We ran MACE-MPA-0 (machine-learned potential) on NiZrSi₂ (#31) (-1.5% isotropic strain within the (010) plane) and found that its energy relative to the unstrained structure is 4.650 meV/atom and its average in-plane stress (tensile positive) is -3.492 GPa. When cubic double perovskite strontium gallium tantalate (+3% isotropic strain within the (110) plane) is calculated with DFT-PBE, the energy relative to the unstrained structure is 21.24 meV/atom and the average in-plane stress (tensile positive) is 8.497 GPa. We ran DFT-PBE on PbAlAu₂O₄ (#187) ((0001)-plane biaxial strain: +3%, cell clamped out of plane) (remark: doubtful) and found that its energy relative to the unstrained structure is 13.73 meV/atom. We ran SevenNet-l3i5 (machine-learned potential) on Ag₃Pd₃Mn₂ (#107) (ε_[001] = -0.75%, uniaxial) and found that its energy relative to the unstrained structure is 0.190 meV/atom and its applied uniaxial stress (σ > 0 for tension) is -0.482 GPa. When Sn₈PtPd (#21) (ε_[100] = +1.5%, uniaxial) is calculated with PET-MAD-S 1.6 (machine-learned potential), the energy relative to the unstrained structure is 1.171 meV/atom and the applied uniaxial stress (σ > 0 for tension) is 1.025 GPa. When ordered CdS₀.₇₅Se₀.₂₅ (#25) (+1.6% isotropic strain within the (001) plane) is calculated with DFT-PBE, the energy relative to the unstrained structure is 1.918 meV/atom and the average in-plane stress (tensile positive) is 0.708 GPa. We ran PET-OMat-S+D3(BJ) (machine-learned potential) on ordered SnS₁.₅Se₀.₅ (#156) (-1% isotropic strain within the (0001) plane) and found that its energy relative to the unstrained structure is 2.122 meV/atom and its average in-plane stress (tensile positive) is -1.486 GPa. When PbSrCl₄ (#166) (ε_[112̄0] = +1.5%, uniaxial) is calculated with PET-MAD-S 1.6 (machine-learned potential), the energy relative to the unstrained structure is 0.614 meV/atom and the applied uniaxial stress (σ > 0 for tension) is 0.451 GPa.